## MgBa2Te3 [Pnma]
DFT-HSE06 results
theoretical least direct gap: 2.27 eV
theoretical band gap with spin-orbit coupling: 2.01 eV
density: 5.01 g/cm³
energy above competing phases: 8 meV/atom

## Ni2Cu2Al3Si [Pn-3m]
DFT-r2SCAN results
density: 6.12 g/cm³
energy above competing phases: 126 meV/atom
cohesive energy: 4.41 eV/atom
states at Fermi level: 0.19 per eV per atom